We ran ωB97M-V//ωB97X-D3(BJ) on the gas-phase oxidative addition Ir(CH2CHCH2)(CO)2 + CH3CH2I → Ir(CH2CHCH2)(C2H5)I(CO)2 (remark: this method missed its lab check on activation energies; backside and radical paths weren't searched) and found that its activation enthalpy at 298 K (from separated reactants, singlet path) is 139.5 kJ/mol.

We ran r2SCAN on a periodically ordered alloy containing 1 Se_Si per 16 Si lattice sites in silicon (space group #227) (Si$_{15}$Se (R3m), uncharged cell, pure shear stress on (111) along [11$\bar{2}$], other stresses zero) (remark: the structure may change to another form before the highest stress; the cell distorts with no load, and only one orientation of that was followed; a metastable form, as the cell has a lower one with no load) and found that its strain energy (at 33.2% shear strain) is 182.1 meV/atom, its strain energy (at 36.8% shear strain) is 215.2 meV/atom, its strain energy (at 37.6% shear strain) is 222.6 meV/atom, its strain energy (at 38.5% shear strain) is 229.9 meV/atom, its strain energy (at 39.4% shear strain) is 237.5 meV/atom and its strain energy (at 40.2% shear strain) is 244.9 meV/atom.

We ran transition-state theory on RPBE//r²SCAN+rVV10 on the reaction N-H* + GaCl3 → N-GaCl2* + HCl (first ligand exchange) on (NH$_{2}$ + H)/GaN(10$\bar{1}$0) at a coverage of one NH$_{2}$ on each surface Ga and one H on each surface N (periodic cell with a 0.99 nm² cross section) (remark: r2SCAN+rVV10 missed its lab check on barriers) and found that its log10 of the rate constant of crossing the barrier in s⁻¹ (from the adsorbed state, 100 °C) is 5.0, its log10 of the rate constant of crossing the barrier in s⁻¹ (from the adsorbed state, 200 °C) is 6.5, its log10 of the rate constant of crossing the barrier in s⁻¹ (from the adsorbed state, 300 °C) is 7.5 and its log10 of the rate constant of crossing the barrier in s⁻¹ (from the adsorbed state, 400 °C) is 8.1.

We ran RPBE on diffusion of the pair of substitutional Cl and a vacancy on Al sites along the (112)[1-10] symmetric tilt grain boundary in θ-CuAl2 (remark: not checked against measurements) and found that its segregation energy from the same defect in bulk CuAl2 (negative if bound) is -0.96 eV.

When the reaction Al(dmap)I2* → Al(dmap)I* + I* on Al/Ni-terminated NiAl(110) (dmap: 1-dimethylamino-2-propoxide) is calculated with harmonic transition-state theory on r²SCAN+rVV10//rev-vdW-DF2 (remark: the same calculation in rev-vdW-DF2 missed its lab check on barriers; the barrier may be too low, as DFT didn't follow the whole path), the log10 of the backward rate constant in s⁻¹ (300 °C, per site at unit coverages) is 5.3.

We ran optB88-vdW//rev-vdW-DF2 on the reaction SiH3CH3* → CH3* + SiH3* on Ni-terminated δ-Ni2Si(100) (axes b < a < c) precovered with 5.7 CO per nm² (simulation cell of 1.05 nm² in the surface plane) (remark: not checked against measurements; the layer rearranges into a higher form than its reference, and a lower one may exist) and found that its reaction energy (each species adsorbed separately) is 0.40 eV.

We ran LDA on wurtzite-type AlN with beryllium substituted on 4.17% and germanium on 4.17% of the cation sites (σ = 0, Al$_{44}$Be$_{2}$Ge$_{2}$N$_{48}$ SQS (one configuration), homogeneous P reversal, wurtzite → h-BN-like → inverted wurtzite) (remark: not checked against measurements) and found that its switching barrier is 213.4 meV per formula unit, its energy of the reversed state relative to the start, with the dopants left in place is 0.3 meV per formula unit and its spontaneous polarization (half the charge switched along c) is 137.3 μC/cm².

We ran HSE06 on In on Hf's site next to Y on Hf's site in monoclinic HfO2 (space group P21/c) (charge -1, spin 1/2, about C1 symmetry, nucleus: O with 2 Hf at 2.14 to 2.18 Å, 1 In at 2.19 Å and 1 Y at 2.32 Å, 2.47 Å from the atom with the most spin) (remark: this charge is never the stable one) and found that its isotropic ¹⁷O hyperfine coupling a is -15.7 MHz, its axial ¹⁷O hyperfine coupling b (A∥ = a + 2b) is -16.0 MHz, its net spin on the atom (in its Voronoi cell) is 0.092 electrons, its net s spin on the atom (in its PAW sphere) is 0.003 electrons and its net p spin on the atom (in its PAW sphere) is 0.082 electrons.

When a shorted capacitor of polar (Pca21) Hf0.5Zr0.5O2 (001) between Ti-ended TiN(111) electrodes (8 cation planes thick, ordered alloy, rock-salt TiN strained to fit the film, abrupt single-domain model, polarization counted from cubic fluorite, with 1/6 O removed for each outermost cation at its top interface, at the bottom electrode) is calculated with PBEsol with a finer k-mesh on r²SCAN+rVV10 geometries (remark: the same calculation in r2SCAN+rVV10 missed its lab check; a band edge is near the Fermi level in r2SCAN+rVV10, so carriers may spill into the film; electrons in the film probably pin an interface's barrier; includes any change in the interface's bonding), the change in the electron barrier on polarization switching (pointing away from the electrode minus toward it) is 0.37 eV.

When gaseous Fe(C8H15N2O)2 (C8H15N2O has SMILES CC([O-])=C(C)N=NC(C)(C)C) (from the crystal with space group P21, 6 formula units per primitive cell) is calculated with r²SCAN on an unrelaxed geometry taken from a crystal, the energy of the S = 1 state relative to the S = 2 state is 84 kJ/mol and the energy of the S = 0 state relative to the S = 2 state is 154 kJ/mol.

We ran LC-ωPBE-D3(BJ)/SMD//B3LYP-D4 with no outer waters and a literature proton hydration energy on the proton dissociation step [Rh(NH$_{3}$)(H$_{2}$O)$_{5}$]^3+ <=> [Rh(NH$_{3}$)(OH)(H$_{2}$O)$_{4}$]^2+ + H^+ in water (remark: the same calculation in ωB97M-V/SMD missed its lab check; the method's mean absolute error on like measurements is 4.1 log units) and found that its pKa at 25 °C is -1.9.

We ran r2SCAN on the Mn_Mo–Mn_Mo defect pair in molybdenum (space group #229) (108 atoms in the defect-free supercell) (remark: not checked against measurements; the functionals find different magnetic states; this functional magnetizes the host in some of these cells, perhaps spuriously; only an order of magnitude, with no vibrational entropy) and found that its log10 of the equilibrium pairing constant (the pairs' concentration over the product of the lone atoms', all per host atom, in dilute solution at 100 °C) is 1.3 and its log10 of the equilibrium pairing constant (the pairs' concentration over the product of the lone atoms', all per host atom, in dilute solution at 400 °C) is 1.0.